First-principles data

* Sb2S7 in P-1: DFT (LDA) calculated bandgap energy 0.97 eV
* AuZn5Ga4 in R-3m, No. 166: HSE12s calculated bandgap energy 0.00 eV
* Sc2BiSbO6 in R3, No. 146: B3LYP calculated bandgap energy 4.73 eV
* ordered RbZn1.5Cd2.5PAs2 in Fmm2, No. 42: DFT-r2SCAN calculated bandgap energy 0.57 eV
* Po2As2Se in R-3m, No. 166: rev-vdW-DF2 calculated bandgap energy 0.00 eV
* TiMoPt4Ag2 in P-4m2, No. 115: PBEsol+DMFT calculated bandgap energy 0.00 eV
* PbSn2S3 in P-3m1, No. 164, uniaxial strain ∥ [1-100]: -2.25%, transverse dimensions constant: DFT-PBEsol calculated bandgap energy 0.00 eV
* C12F8N4S2 in C2/m, No. 12, at p = 1.5 GPa: HSE06+D3(BJ) calculated bandgap energy 0.79 eV
* ordered Sn0.375Ge0.625S in Cm, No. 8, Cm ordering, 12% unlike pairs: DFT-HSE06 calculated bandgap energy 0.00 eV
* Nb2Co in P-3m1, No. 164, -1% (0001) biaxial strain: DFT-r2SCAN calculated bandgap energy 0.00 eV
* SnGeO4 in Cmmm: DFT-HSE06 calculated bandgap energy 2.93 eV
* SnPbSeTe in R3m: HISS calculated bandgap energy 0.47 eV